First-principles data

Ba2AgTaO6 (Fm-3m) by DFT-r2SCAN → O 2p PDOS per atom integrated over occupied states 5.1, O 2p-band center vs. VBM (occupied states) -2.28 eV
CrUI6 (C2/m) by DFT-HSE06 → largest magnitude of the magnetisation integrated over one Cr-centred atomic sphere 3.67 μ_B, largest magnitude of the magnetisation integrated over one U-centred atomic sphere 2.10 μ_B
Na2SrCeO4 (sodium strontium cerium oxide) (P2/m) by DFT-r2SCAN → principal component of the electric field gradient at the strontium site 8.63 ×10²¹ V/m², (Vxx − Vyy)/Vzz at the Sr site 0.70, absolute value of the nuclear quadrupole coupling constant of strontium 63.6 MHz, highest nuclear quadrupole resonance frequency of strontium 10.2 MHz, principal component of the electric field gradient at the cerium site 18.2 ×10²¹ V/m², (Vxx − Vyy)/Vzz at the Ce site 0.42
intermetallic ScIrGa4Al (P4/mmm) by DFT-r2SCAN → Sc 3d PDOS per atom integrated over occupied states 2.1, Sc 3d-band center vs. EF (occupied states) -2.45 eV, Ir 5d PDOS per atom integrated over occupied states 8.1, Ir 5d-band center vs. EF (occupied states) -3.38 eV, Ga 4s PDOS per atom integrated over occupied states 1.1, Ga 4s-band center vs. EF (occupied states) -7.02 eV